Simulation summary

When a two-atom system of uncharged Be and Ca in free space (unrestricted formalism, lowest electronic state obtained) is calculated with scalar-relativistic r²SCAN, the net number of unpaired spins (0.07 Å apart) is 6, the net number of unpaired spins (0.1 Å apart) is 4, the net number of unpaired spins (0.125 Å apart) is 4, the net number of unpaired spins (0.15 Å apart) is 2, the net number of unpaired spins (0.2 Å apart) is 2 and the net number of unpaired spins (0.25 Å apart) is 2.

We ran LAK on r²SCAN geometries on an O atom (bonded to 2 In, 1 Ga and 1 Zn; 3.72 Å from the defect) at interstitial H (charge -1; as a hydroxyl; nearest metals Zn at 2.4 Å, In at 2.6 Å, Zn at 2.6 Å, In at 2.7 Å and Zn at 2.9 Å) in amorphous InGaZnO_x (In/Ga/Zn molar ratio 5/1/3) (remark: such values missed their lab check; a learned potential made the glass; it may ionize in a larger cell; metals trap two of the electrons, and in HSE06 such forms are almost never as stable as charge +1; includes a lasting rearrangement of the glass) and found that its quadrupole coupling C_Q of ¹⁷O is -2.40 MHz.

We ran PBEsol ΔSCF on HSE06 geometries on a Si atom (bonded to 1 H at 1.47 Å and 3 O at 1.61 to 1.64 Å; 3.6 Å into the amorphous SiO2 from the interface) in a stack of SiO2/Si(001) stack (structure 3) (remark: atoms' shifts narrowly missed their lab check; one small model of the interface; the frozen core made Si's shifts 12% too large in test molecules; includes this model's interface dipole) and found that its core-level Si 2p binding-energy shift (relative to the mean line inside the Si) is 3.40 eV, its initial-state part of the Si 2p shift (relative to the mean line inside the Si) is 1.11 eV and its final-state (screening) part of the Si 2p shift (relative to the mean line inside the Si) is 2.29 eV.

When a Zn atom (bonded to 4 O at 1.91 to 2.02 Å) (the lower in coupling of 2 such) in amorphous In-Ga-Zn oxide (In:Ga:Zn = 1:3:6) (defect-free, quenched sample 1) is calculated with r2SCAN (remark: such values missed their lab check; a learned potential made the glass), the quadrupole coupling C_Q of ⁶⁷Zn is -19.9 MHz and the field-gradient asymmetry η is 0.79.